compound  symmetry  system  theory  remark  result
uncovered (110) face of molybdenum  -  C atom (bonded to H and 2 C, and to Mo of the surface; C-C 1.44 to 1.47 Å, C-surface Mo 2.17 Å; one of 3 alike) of intact adsorbed NiCp2, coverage 0.89 per nm²  r²SCAN ΔSCF on r²SCAN+rVV10 geometries  not checked against measurements; partly dissociated, with a bond stretched by over 18%; at best metastable, as a reacted form is lower  C 1s BE shift from C with 4 bonded H neighbors in CH<sub>4</sub> vapor (WF of the adsorbate-free surface added) -2.29 eV; carbon 1s chemical shift (initial-state part, relative to carbon bonded to 4 H in CH<sub>4</sub> vapour, after adding the work function of the surface without adsorbates) 1.93 eV; final-state (FS) term of the C 1s CLS (ref. C bound to 4 H in CH<sub>4</sub> gas, adsorbate-free surface WF added) -4.22 eV
short-circuited TiN(111)/Hf<sub>0.5</sub>Zr<sub>0.5</sub>O<sub>2</sub>(001)/TiN(111) capacitor with a polar Pca2_1 film and Ti-terminated electrodes  -  8 cation planes thick, ordered alloy, rock-salt TiN strained to fit the film, abrupt single-domain model, polarization counted from cubic fluorite  LDA on r²SCAN+rVV10 geometries  the same calculation in HSE06 missed its lab check; the film became distorted at an interface  conduction-band offset from the electrode Fermi level (P away from the interface) 0.76 eV; Φ<sub>n</sub> (P pointing toward the interface) 0.30 eV
H-covered InN(0001)-(2×2) surface with N adatoms  -  reaction NH2(g) + H* → NH3(g) (abstraction by a radical) at a surface N adatom, 1.30 nm² cell  transition-state theory on r²SCAN+rVV10  this method missed its lab check on barriers; the products lie above the transition state; the surface has already gained unpaired spins  log k (base 10, s⁻¹) referenced to the adsorbed state, T = 400 °C 10.3; log k (base 10, s⁻¹) referenced to the adsorbed state, T = 550 °C 10.9; log k (base 10, s⁻¹) referenced to the adsorbed state, T = 700 °C 11.3
amorphous mixed oxide of indium, gallium and zinc in the atomic proportions 1:2:1  -  Ga atom (with a share of the trapped electrons; neighbours O at 1.91, 1.91 and 1.95 Å; nearest metal Ga at 2.48 Å; 1.52 Å from the defect) at an O vacancy (charge 0; the missing O was bonded to 1 In and 2 Ga; nearest metals Ga at 1.5 Å, Ga at 1.8 Å, In at 2.9 Å, In at 2.9 Å and Zn at 3.2 Å)  r2SCAN  such values missed their lab check; a learned potential made the glass  NQCC C_Q for Ga-71 -24.2 MHz; electric field gradient asymmetry parameter 0.59
first intermediate species in the splitting of the Si–Ge linkage of Si(OH)<sub>3</sub>–Ge(GeH<sub>3</sub>)<sub>3</sub> (a molecular cluster model of SiGe) by HF attack in water  -  3 further explicit waters, etchant at 1 mol/L, associative path; at this point: adduct  ωB97M-V/SMD//B3LYP-D4  -  Wiberg bond order between the central Si and the leaving Ge 0.80; intrinsic atomic orbital (IAO) charge on the Si center 1.64 e; intrinsic atomic orbital (IAO) charge of the departing germanium -0.23 e; Si-F Wiberg bond order (new bond) 0.45
zinc-blende CdTe  F-43m  Os on Cd's site, net spin 0 μB at charge +2 and 1 μB at charge +1  DD-r²SCAN  -  (+1/+2) thermodynamic transition level above the valence band edge 0.54 eV; (+1/+2) thermodynamic transition level below the conduction band edge 1.26 eV
bilayer of GaSe-type Ga2SSe (Se-Ga-Ga-S from the bottom) on GaS with its upper layer shifted 7/12 of the cell's long diagonal from AbbA AbbA stacking  -  sites lettered from the bottom, anions in capitals, strained to a common lattice, AbbA BccB is at 1/3  r²SCAN+rVV10  not checked against measurements  stacking energy relative to AbbA BccB 5.47 meV per unit cell; vdW gap d<sub>vdW</sub> (atomic plane to atomic plane) 3.326 Å; out-of-plane potential difference (top minus bottom, in vacuum) -203.3 mV
reaction Si2H6* → 2 SiH3* on Si-terminated tetragonal MoSi2(112) precovered with 1.8 C6H6 per nm²  -  1.65 nm² cell  r²SCAN+rVV10//rev-vdW-DF2  the same calculation in rev-vdW-DF2 missed its lab check on clean surfaces' barriers; the clean surface's cell may differ in width  E<sub>TS</sub>(covered) − E<sub>TS</sub>(clean), both relative to the gas phase 0.45 eV
reaction PtF6* → PtF5* + F* on Si-terminated PtSi(011) (axes b < a < c) precovered with 5.1 F per nm²  -  1.58 nm² cell  harmonic transition-state theory on RPBE//rev-vdW-DF2  the surface itself rearranges; an adsorbed state may be short-lived; the barrier may be too high, as the path starts above the reactants' lowest state; the layer rearranges into a higher form than its reference, and a lower one may exist; a lower path, on which other bonds change too, may exist; may be too fast, as any rise to the separated fragments isn't counted; further bonds break past the saddle  200 °C forward rate constant, log10(k/s⁻¹) 9.7; 300 °C forward rate constant, log10(k/s⁻¹) 10.3; 400 °C forward rate constant, log10(k/s⁻¹) 10.7
LiF(100) surface  -  ligand transfer F* + SiHCl(CH3)2 → Cl* + SiHF(CH3)2, which hands Cl to a top Li atom (originally bonded to 5 F), 1.18 nm² cell  RPBE//r²SCAN+rVV10  not checked against measurements  ΔE<sub>ads</sub> before reaction (negative if bound) 0.22 eV; final-state energy before desorption, relative to the separated reactants 1.07 eV; energy change of reaction at infinite separation of reactants and products, using the lowest-energy form of the surface found 0.12 eV
H diffusion along the coincidence interface of Ru(0001) with Ti(0001)  -  matched at 16:13 surface cells, rotated by 13.9°, Ti strained by 2.2% and 2.2%  PBEsol  the same calculation in r2SCAN missed its lab check; an idealized interface; metastable, as the host can rebuild around the defect; the defect probably lies lower away from the interface  segregation energy, E<sub>seg</sub>, with respect to the most stable bulk site in Ru (negative for attraction) -0.50 eV
wurtzite ZnO  -  substitutional Ce impurity at the Zn site, charge +2, no free-carrier scattering, 1e20 defects/cm³  PBEsol (partly with r²SCAN force constants) + T-matrix and Boltzmann transport  the same calculation in r2SCAN missed its lab check on dopants that give free carriers; the defect's scattering is probably a little low  average inverse relaxation time for phonon-defect scattering at 1.5 THz 120 ns⁻¹; average inverse relaxation time for phonon-defect scattering at 2 THz 110 ns⁻¹; average inverse relaxation time for phonon-defect scattering at 3 THz 74 ns⁻¹; average inverse relaxation time for phonon-defect scattering at 4 THz 53 ns⁻¹
aqueous conversion of [Sn(C2H7O7P2)(H2O)4]⁺ (roughly square pyramidal, singlet, ligand bound by 1 phosphoryl O, protonated at alcohol O and phosphoryl O ×3) to [Sn(C2H7O7P2)(H2O)2]⁺ (seesaw, singlet, ligand bound by 2 phosphoryl O, protonated at alcohol O and phosphoryl O ×3)  -  balanced by liquid water; ligand, in any protonation state: 1-hydroxyethane-1,1-diphosphonate  ωB97M-V/SMD//B3LYP-D4 with no outer waters  not checked against measurements  standard-state Gibbs free energy change (25 °C) -14.9 kJ mol⁻¹
amorphous mixed oxide of indium, gallium and zinc in the atomic proportions 1:4:1  -  O atom (bonded to 1 In, 2 Ga and 1 Zn; 2.68 Å from the defect) at an O vacancy holding one H (charge +1; as H on metal; the missing O was bonded to 2 Ga; nearest metals Ga at 1.8 Å, Ga at 2.4 Å, Zn at 2.7 Å, Ga at 2.9 Å and Zn at 3.0 Å)  r2SCAN  such values missed their lab check; a learned potential made the glass  C_Q (e²qQ/h) of ¹⁷O -2.57 MHz; electric field gradient asymmetry parameter 0.22
gallium zinc oxide (amorphous, 1 Ga per 1 Zn)  -  O atom (of a hydroxyl; neighbours Ga at 1.98 Å (which has 5 O), Zn at 1.98 Å (4 O), Zn at 2.00 Å (4 O); H at 1.019 Å; 1.02 Å from the defect) at interstitial H (charge +1; as a hydroxyl; nearest metals Zn at 2.3 Å, Ga at 2.3 Å, Zn at 2.4 Å, Ga at 2.6 Å and Ga at 2.6 Å)  LAK with a full core hole on r²SCAN geometries  such values missed their lab check; a learned potential made the glass  chemical shift of the O K absorption edge onset vs. the same atom with the defect absent 1.82 eV; O K-edge XAS centroid shift vs. the same atom in the defect-free structure 1.22 eV
germanium substituting for copper at the Σ5 (310)[001] symmetric tilt grain boundary in θ-CuAl<sub>2</sub>  -  one solute atom per 0.91 nm²  PBEsol  not checked against measurements  impurity segregation energy at the most favourable site with respect to a substitutional lattice site in bulk CuAl<sub>2</sub> (negative = exothermic) -0.03 eV
A-type La<sub>2</sub>O<sub>3</sub>  -  substitutional F impurity at the O site, on the O site with 6 La neighbours at a mean 2.73 Å, net spin 1 μB at charge 0 and 0 μB at charge -1, in a metastable form at charge -1  r2SCAN  one charge would lose its carrier to a band; the host also self-traps holes; such values missed their lab check  PL FWHM (0 K, hole capture, initial charge -1) 0.39 eV
amorphous In-Ga-Zn oxide (In:Ga:Zn = 4:1:1)  -  O atom (bonded to 4 In; 3.31 Å from the defect) at an O vacancy (charge +2; the missing O was bonded to 2 In and 1 Ga; nearest metals Ga at 2.2 Å, In at 2.3 Å, In at 2.4 Å, Zn at 3.0 Å and In at 3.0 Å)  HSE06 on r²SCAN geometries  such values missed their lab check; a learned potential made the glass; includes a lasting rearrangement of the glass  C_Q (e²qQ/h) of ¹⁷O -2.32 MHz
indium gallium oxide (amorphous, 1 In per 1 Ga)  -  O atom (bonded to 3 In and 1 Ga; 3.97 Å from the defect) at an O vacancy (charge +2; the missing O was bonded to 2 In and 1 Ga; nearest metals In at 2.1 Å, In at 2.7 Å, Ga at 3.0 Å, Ga at 3.0 Å and Ga at 3.2 Å)  LAK on r²SCAN geometries  such values missed their lab check; a learned potential made the glass; includes a lasting rearrangement of the glass  C_Q (e²qQ/h) of ¹⁷O 1.56 MHz
the aqueous cleavage of the Ge-O bond of Ge(OH)3-OSiH3 (a cluster model of SiGe's oxide) by OH⁻  -  4 further explicit waters, etchant at 1 mol/L, associative path  LC-ωPBE-D3(BJ)/SMD//B3LYP-D4  this method missed its lab check; the change with temperature is unreliable  log10 k (Eyring, per bond, k in s⁻¹, 80 °C, 1 M etchant) 7.8
SrO-terminated tetragonal SrTiO<sub>3</sub>(001), hydroxylated and reconstructed, with bridging OH (two Sr each) and lattice OH, plus 5.0 adsorbed HCl per nm²  -  1.21 nm² cell  r²SCAN+rVV10  a rebuilt layer, which a real surface needn't reach  mean net Bader charge before modification, lifted surface O atoms bonded to 1 added H atoms -1.33 e; final mean Bader charge on lifted surface O with 1 bonds to added H -1.22 e; O–Sr bond length before modification, averaged over the intact back bonds of raised surface O bonded to 1 added H 2.532 Å; average length of the remaining back bonds to Sr on the modified surface, for lifted surface O binding 1 added H 2.570 Å
clean TiN(100)  -  surface Ti atom (bonded to 5 N, and to Cl of the adsorbate; 0.1 Å above the adsorbate-free surface's top heavy atom; one of 2 alike) beside reacted SOCl2 (split into OS (on Ti) and 2 × Cl (on Ti)), coverage 0.86 per nm²  RPBE ΔSCF on r²SCAN+rVV10 geometries  its lab check passed, but had no case like this; other products may be lower  XPS chemical shift of Ti 2p3/2 from the substrate component 0.51 eV
aqueous hydrolysis of the silicon–nitrogen bond by H2O in silicon nitride modeled as the Si(OH)<sub>3</sub>-NHSiH<sub>3</sub> cluster  -  6 further explicit waters, in pure water, associative path  ωB97M-V/C-PCM//B3LYP-D4  this method missed its lab check  reactant-complex free energy at 25 °C, referenced to the free reactants 7.8 kJ mol⁻¹; Gibbs free energy of the first transition state (Si-O bond formation) relative to the separated reactants at 25 °C 73.8 kJ mol⁻¹; G(adduct intermediate) − G(separated reactants) at 25 °C 73.8 kJ mol⁻¹; ΔG of TS2 vs. separated reactants (Si–N cleavage, 25 °C) 78.4 kJ mol⁻¹; Gibbs free energy of the product complex relative to the separated reactants at 25 °C -18.2 kJ mol⁻¹
a-GeO<sub>2</sub>  -  one N2 molecule, at one cell's bottleneck, in a ring of 7 Ge and 7 O atoms, centred 2.38 Å from the nearest atom of the undisturbed glass, closest contact N to O 2.70 Å  transition-state theory on r²SCAN+rVV10  not checked against measurements; a learned potential made the glass; uncertain by an order of magnitude or more; a real film may be far more permeable  base-10 logarithm of the gas permeability of that cell in mol/(m·s·Pa) at 25 °C in the dilute limit -22.9; base-10 logarithm of the gas permeability of that cell in mol/(m·s·Pa) at 200 °C in the dilute limit -19.9; base-10 logarithm of the gas permeability of that cell in mol/(m·s·Pa) at 400 °C in the dilute limit -18.3